Simulation summary

We ran r2SCAN with HSE06 band edges on a Pb antisite on the Zr site (Pb_Zr) in O15 Pb5 Ti4 Zr1 (#35) and found that its ZPL for capture of a valence-band hole (initial charge state -2) is 1.64 eV, its relaxation energy E_rel (hole capture, initial charge -2) is 0.84 eV, its mean energy of the phonons coupled to hole capture by a centre of charge -2 is 68 meV, its lower limit of the Huang-Rhys parameter for hole capture at q = -2 is 12.3, its crossing-point barrier for nonradiative multiphonon hole capture by the center in charge state -2 is 0.19 eV and its peak photon energy emitted if hole capture by the -2 charge state is radiative is 0.80 eV.
When a F atom occupying an O lattice site (F_O) in O12 Y4 Zr3 (#2) (site 2i at 0.31 0.07 0.94, in the growth that favours it most) is calculated with r2SCAN with HSE06 band edges, the formation energy at the VBM for charge state +1 is -4.01 eV, the formation energy at the VBM for charge state 0 is 0.97 eV and the formation energy at the VBM for charge state -1 is 6.00 eV.